## α-cristobalite SiO2(101) surface with 4.9 single silanol groups per nm², Ir atom (in a molecule with no bond to the surface; bonded to 9 C) of intact adsorbed (1,5-cyclooctadiene)(ethylcyclopentadienyl)iridium, coverage 0.61 per nm²
r²SCAN+rVV10 results
minimum Ir–C bond length: 2.10 Å
longest Ir–C bond: 2.29 Å
height relative to the topmost heavy atom of the surface before adsorption: 2.7 Å

## rutile MgF2 [P42/mnm], Mn on Mg's site
HSE06 results
shortest Mn–F bond length, q = +2: 1.81 Å
displacement of Mn from the lattice site in charge state +2: 0.00 Å
shortest Mn–F bond length, q = +1: 1.83 Å
displacement of Mn from the lattice site in charge state +1: 0.00 Å
shortest Mn–F bond length, q = 0: 2.06 Å
displacement of Mn from the lattice site in charge state 0: 0.00 Å